Computed values

## Y₂Cu₂Ga (Cmmm, #65)
SevenNet-l3i5 (machine-learned potential) results
remark: without LO-TO splitting
highest zone-center phonon: 185 cm-1

## AuZnGe (F-43m, #216)
DFT-PBEsol results
remark: without LO-TO splitting
highest zone-center phonon: 157 cm-1

## Mg₂ScPd₂ (P-3m1, #164)
PET-OMAD-S (machine-learned potential) results
remark: without LO-TO splitting
highest zone-center phonon: 272 cm-1

## Nb₈Rh (I4/mmm, #139)
DFT-PBEsol results
remark: without LO-TO splitting
highest zone-center phonon: 229 cm-1